Sr2Au2Al in C2/m, neutral Al-on-Au antisite (9-fold site), 30-atom cell
functional: vdW-DF-cx
near-Fermi-level density of states (DOS, window half-width ≈ 0.4 eV): 0.619 states/eV per atom